DFT results

compound; symmetry; system; theory; result
Pt3Cu2; P4/m, tetragonal; neutral vacancy on the Pt sublattice (VPt) (next to 6 Cu and 6 Pt), 30-atom supercell; DFT (r2SCAN); near-Fermi-level density of states (DOS, window half-width ≈ 0.4 eV) 0.843 states/eV per atom
Fe4Co5Ni7; P2/m; Zn substituting for Fe (site 4 of 4), 1 in 8; DFT (r2SCAN); "near-Fermi-level density of states (DOS, window half-width ≈ 0.4 eV) 0.704 states/eV per atom; near-E_F spin polarization -61.22 %; total magnetization of the cell 47.31 Bohr magnetons; largest atomic spin magnetic moment 3.072 Bohr magnetons"